Computed values

formula	symmetry	case	functional	remark	result	lab value
SnZnS2	P4/mmm	-	DFT-PBE	-	density of electronic states g(E) within roughly 0.4 eV on either side of the Fermi level 0.282 states/eV per atom	-
CuMnV2S7	C2	-	DFT-PBEsol	-	density of electronic states g(E) within roughly 0.4 eV on either side of the Fermi level 0.546 states/eV per atom; spin polarization around the Fermi energy 10.19 %; largest single-site spin moment (m_max) 3.112 μ_B	-
CuInI4	R-3m	+3% biaxial strain in the (0001) plane	PBE+D3(BJ)	doubtful	density of electronic states g(E) within roughly 0.4 eV on either side of the Fermi level 0.825 states/eV per atom	-
MnFe2CoNi12	R-3m	-	optB88-vdW	-	density of electronic states g(E) within roughly 0.4 eV on either side of the Fermi level 1.071 states/eV per atom; spin polarization around the Fermi energy -49.73 %; largest single-site spin moment (m_max) 3.138 μ_B	-
MgY	P-6m2	-	DFT-PBEsol	-	density of electronic states g(E) within roughly 0.4 eV on either side of the Fermi level 1.061 states/eV per atom; isotropic shear modulus μ (Hill approximation) 15.27 GPa; isotropic Young's modulus in the Voigt–Reuss–Hill (VRH) scheme 40.22 GPa; energy relative to the CsCl-type phase 135.5 meV per atom; Voigt-Reuss-Hill Poisson ratio ν_VRH 0.317; longitudinal acoustic velocity (polycrystalline average) 4.068 km s⁻¹	MgY (Pm-3m): shear modulus = 26.8 GPa (Voigt average from measured stiffnesses)
ZnMn2Se4	Fd-3m	-0.5% biaxial strain in the (001) plane	DFT-PBEsol	-	density of electronic states g(E) within roughly 0.4 eV on either side of the Fermi level 0.563 states/eV per atom; spin polarization around the Fermi energy 16.37 %; largest single-site spin moment (m_max) 3.515 μ_B; strain energy per atom 0.143 meV per atom; average in-plane normal stress (+ tensile, − compressive) -0.247 GPa	-
ZrWN2	P-6	-3% biaxial strain in the (0001) plane	DFT-PBEsol	-	density of electronic states g(E) within roughly 0.4 eV on either side of the Fermi level 0.154 states/eV per atom; strain energy per atom 41.82 meV per atom; average in-plane normal stress (+ tensile, − compressive) -19.85 GPa	-
Mn5Si3	P63/mcm	+1% uniaxial strain along [11-20]	DFT-PBEsol	-	density of electronic states g(E) within roughly 0.4 eV on either side of the Fermi level 1.175 states/eV per atom; strain energy per atom 1.181 meV per atom; uniaxial stress (+ tensile, − compressive) 3.825 GPa	-
Ta3NbNi8	P3m1	-	DFT-PBEsol	-	density of electronic states g(E) within roughly 0.4 eV on either side of the Fermi level 1.262 states/eV per atom	-
VNb5N6	P-6m2	+2% biaxial strain in the (11-20) plane	WC	-	density of electronic states g(E) within roughly 0.4 eV on either side of the Fermi level 0.275 states/eV per atom	-
MnCoP	Pnma	-	optB86b-vdW	-	density of electronic states g(E) within roughly 0.4 eV on either side of the Fermi level 0.623 states/eV per atom; spin polarization around the Fermi energy -12.87 %; largest single-site spin moment (m_max) 2.376 μ_B	-
HfTiN2	C2/m	R-3m order	TPSS	-	density of electronic states g(E) within roughly 0.4 eV on either side of the Fermi level 0.396 states/eV per atom	-
Si3CGe2	Cm	+2% biaxial strain in the (010) plane	WC	-	density of electronic states g(E) within roughly 0.4 eV on either side of the Fermi level 0.162 states/eV per atom	-
Ti2TaMoAl12	P4/mmm	+4.5% shear strain between [110] and [001]	DFT-PBEsol	-	density of electronic states g(E) within roughly 0.4 eV on either side of the Fermi level 0.351 states/eV per atom; strain energy per atom 10.34 meV per atom; shear stress σs 4.764 GPa	-
PbRu3O8	C2/m	-	WC	-	density of electronic states g(E) within roughly 0.4 eV on either side of the Fermi level 0.593 states/eV per atom	-
NbTiGe2	Pmmm	-	r²SCAN+rVV10	-	density of electronic states g(E) within roughly 0.4 eV on either side of the Fermi level 0.529 states/eV per atom	-